Th3P4-type Th3Sb4 by DFT (r2SCAN) -> density 9.27 g/cc, decomposition energy (negative if stable) -88 meV/atom, cohesive energy 5.11 eV atom⁻¹
SmYbHf2Si8C3N11 (space group P1) by DFT (r2SCAN) -> density 6.18 g/cc, decomposition energy (negative if stable) 25 meV/atom